{"compound": "hexagonal cesium silver copper telluride (Cs2AgCuTe2)", "space_group": "P-6m2, No. 187", "method": "SevenNet-0 (machine-learned potential)", "volume [Å³ per atom]": 37}
{"compound": "Zr2TiS4Se2", "space_group": "P3m1", "system": "+3% uniaxial strain along [11-20]", "method": "r2SCAN+D3(BJ)", "volume [Å³ per atom]": 23}
{"compound": "rhombohedral As2S2Te", "space_group": "R3m, No. 160", "method": "optPBE-vdW", "volume [Å³ per atom]": 24}
{"compound": "Nb2CoCu", "space_group": "I4/mmm", "system": "+3% uniaxial strain along [110]", "method": "GGA-PBEsol", "volume [Å³ per atom]": 14}